CdSe (space group F-43m), on the lattice of CdS; r²SCAN; mean distance to the nearest neighbour 2.542 Å; mean distance from the Se site to its 4 nearest neighbours 2.542 Å
CoReP (space group Pnma), sheared by +1.12% between the [010] and [100] axes; PBE; mean distance to the nearest neighbour 2.221 Å; shortest distance from P to its first shell of neighbours 2.164 Å; longest distance from P to its first shell of neighbours 2.672 Å
germanium monosulfide, two-dimensional crystal, -2% in-plane biaxial strain; PBE; mean distance to the nearest neighbour 2.427 Å; height between the outermost atoms 2.572 Å; shortest distance from S to its first shell of neighbours 2.427 Å; longest distance from S to its first shell of neighbours 2.452 Å
TiKOTe (space group Pmm2), (010) biaxial strain, ε∥ = +2%, ε⊥ = 0; PBE; mean distance to the nearest neighbour 2.371 Å; shortest distance from Ti to its first shell of neighbours 1.955 Å; longest distance from Ti to its first shell of neighbours 1.955 Å
Al2BiLaO6 (space group P-3m1), lattice parameters set to LaYAl2O6 values; r²SCAN; mean distance to the nearest neighbour 1.932 Å; mean distance from the Bi site to its 6 nearest neighbours 2.330 Å
CeMoSi (space group P4/nmm), on the lattice of CeFeSi; PBEsol; mean distance to the nearest neighbour 2.602 Å; mean distance from the Mo site to its 4 nearest neighbours 2.492 Å
CaIr2 (space group Fd-3m), on the lattice of SrIr2; PBE; mean distance to the nearest neighbour 2.898 Å; mean distance from the Ca site to its 16 nearest neighbours 3.249 Å
GeSiO4 (space group C2), +4.5% axial strain along [001] at fixed cross-section; r²SCAN; mean distance to the nearest neighbour 1.657 Å; shortest distance from Si to its first shell of neighbours 1.612 Å; longest distance from Si to its first shell of neighbours 1.624 Å
Nb3HfO8 (space group C2/m), lattice parameters set to HfV3O8 values; PBE; mean distance to the nearest neighbour 1.969 Å; mean distance from the Nb site to its 6 nearest neighbours 1.995 Å
Mo4SSe7 (space group Pm), +2.4% axial strain along [100] at fixed cross-section; PBE+D3(BJ); mean distance to the nearest neighbour 2.500 Å; shortest distance from Se to its first shell of neighbours 2.524 Å; longest distance from Se to its first shell of neighbours 2.553 Å
nickel trialuminide (space group R-3m), (0001) biaxial strain, ε∥ = +1.5%, ε⊥ = 0; PBEsol; mean distance to the nearest neighbour 2.552 Å; shortest distance from Al to its first shell of neighbours 2.453 Å; longest distance from Al to its first shell of neighbours 2.858 Å
SnMg2Br6, two-dimensional crystal, +3% in-plane biaxial strain; PBE; mean distance to the nearest neighbour 2.755 Å; height between the outermost atoms 3.118 Å; shortest distance from Br to its first shell of neighbours 2.699 Å; longest distance from Br to its first shell of neighbours 3.062 Å
Ti2SnBa3O9 (space group P4/mmm), +1.6% axial strain along [001] at fixed cross-section; PBE; mean distance to the nearest neighbour 2.200 Å; shortest distance from Sn to its first shell of neighbours 2.046 Å; longest distance from Sn to its first shell of neighbours 2.180 Å
AlZn (space group Fd-3m), lattice parameters set to LiAl values; r²SCAN; mean distance to the nearest neighbour 2.740 Å; mean distance from the Zn site to its 8 nearest neighbours 2.740 Å
NaGaSSe (space group P3m1), on the lattice of AgGaSSe; PBE+D3(BJ); mean distance to the nearest neighbour 2.521 Å; mean distance from the Na site to its first shell of neighbours 2.639 Å
Ni3Co3Fe2 (space group Pmc2_1), sheared by +3.6% between the [001] and [010] axes; PBEsol; mean distance to the nearest neighbour 2.439 Å; shortest distance from Co to its first shell of neighbours 2.423 Å; longest distance from Co to its first shell of neighbours 2.501 Å
bismuth oxysulfide (space group I4/mmm), lattice parameters set to Bi2O2Se values; PBEsol; mean distance to the nearest neighbour 2.511 Å; mean distance from the S site to its 20 nearest neighbours 3.518 Å
InBNAs (space group R3m), lattice parameters set to GaBNAs values; PBEsol; mean distance to the nearest neighbour 1.764 Å; mean distance from the In site to its 3 nearest neighbours 2.068 Å
NaAgCl2 (space group R-3m), lattice parameters set to AgCuCl2 values; PBEsol; mean distance to the nearest neighbour 2.610 Å; mean distance from the Na site to its 6 nearest neighbours 2.604 Å
InSbSeTe2, two-dimensional crystal; PBEsol; mean distance to the nearest neighbour 2.877 Å; height between the outermost atoms 6.972 Å; lattice constant a 4.128 Å; mean distance from the In site to its 6 nearest neighbours 2.896 Å
GaScO3 (space group I4/mcm), lattice parameters set to ScAlO3 values; PBEsol; mean distance to the nearest neighbour 1.909 Å; mean distance from the Ga site to its 6 nearest neighbours 1.869 Å
In2TeSe, two-dimensional crystal, uniaxially strained in-plane by +2%, normal to a shortest lattice vector, remaining dimensions unchanged; PBEsol; mean distance to the nearest neighbour 2.738 Å; height between the outermost atoms 5.390 Å; shortest distance from Te to its first shell of neighbours 2.811 Å; longest distance from Te to its first shell of neighbours 2.817 Å
α-germanium telluride (space group R3m), (0001) biaxial strain, ε∥ = +3%, ε⊥ = 0; PBEsol; mean distance to the nearest neighbour 2.873 Å; shortest distance from Ge to its first shell of neighbours 2.873 Å; longest distance from Ge to its first shell of neighbours 3.202 Å
TaWS2Se2 (space group P3m1), lattice parameters set to WReS2Se2 values; PBE+D3(BJ); mean distance to the nearest neighbour 2.460 Å; mean distance from the Ta site to its 6 nearest neighbours 2.497 Å